Ba4Zn3Ga (Pmm2) by r2SCAN meta-GGA => imaginary part of the interband dielectric function at 0.5 eV 39, imaginary part of the interband dielectric function at 0.75 eV 31, imaginary part of the interband dielectric function at 1 eV 20, imaginary part of the interband dielectric function at 1.25 eV 21, imaginary part of the interband dielectric function at 1.5 eV 22, imaginary part of the interband dielectric function at 2 eV 15
Sr2Pt4P3 (I-4m2) by r2SCAN meta-GGA => imaginary part of the interband dielectric function at 0.5 eV 29, imaginary part of the interband dielectric function at 0.75 eV 19, imaginary part of the interband dielectric function at 1 eV 22, imaginary part of the interband dielectric function at 1.25 eV 20, imaginary part of the interband dielectric function at 1.5 eV 19, imaginary part of the interband dielectric function at 2 eV 13
CaInBi2 (P4/mmm) by r²SCAN+rVV10 => imaginary part of the interband dielectric function at 3 eV 9.0, imaginary part of the interband dielectric function at 5 eV 5.3
ordered Ta0.5Nb0.5Sb2 (Cm) by r2SCAN meta-GGA => imaginary part of the interband dielectric function at 3 eV 22, imaginary part of the interband dielectric function at 5 eV 15
NiAuSn (F-43m) by r2SCAN meta-GGA => imaginary part of the interband dielectric function at 0.5 eV 36, imaginary part of the interband dielectric function at 0.75 eV 25, imaginary part of the interband dielectric function at 1 eV 8.6, imaginary part of the interband dielectric function at 1.25 eV 7.0, imaginary part of the interband dielectric function at 1.5 eV 13, imaginary part of the interband dielectric function at 2 eV 13
Ti2AsN (R3m) by r2SCAN meta-GGA => imaginary part of the interband dielectric function at 3 eV 15, imaginary part of the interband dielectric function at 5 eV 8.3
Tm4Zn5Ge6 (Cmc21) by r2SCAN meta-GGA => imaginary part of the interband dielectric function at 0.5 eV 37, imaginary part of the interband dielectric function at 0.75 eV 25, imaginary part of the interband dielectric function at 1 eV 20, imaginary part of the interband dielectric function at 1.25 eV 16, imaginary part of the interband dielectric function at 1.5 eV 18, imaginary part of the interband dielectric function at 2 eV 23
Li2Au (Pnma) by r2SCAN meta-GGA => imaginary part of the interband dielectric function at 3 eV 5.5, imaginary part of the interband dielectric function at 5 eV 3.9